{"formula": "monoclinic NbMoRu2Co2", "sg": "#8", "xc": "DFT-r2SCAN", "shortest distance from Nb to its first shell of neighbours [Å]": 2.546, "longest distance from Nb to its first shell of neighbours [Å]": 2.962}
{"formula": "monoclinic Al2TaNbO8", "sg": "#8", "xc": "DFT-r2SCAN", "shortest distance from Nb to its first shell of neighbours [Å]": 1.793, "longest distance from Nb to its first shell of neighbours [Å]": 2.309}
{"formula": "monoclinic Ta2NbSbO10", "sg": "#6", "xc": "DFT-PBEsol", "shortest distance from Nb to its first shell of neighbours [Å]": 1.806, "longest distance from Nb to its first shell of neighbours [Å]": 2.050}
{"formula": "monoclinic NbWGe2Si2", "sg": "#12", "xc": "DFT-r2SCAN", "shortest distance from Nb to its first shell of neighbours [Å]": 2.723, "longest distance from Nb to its first shell of neighbours [Å]": 2.728}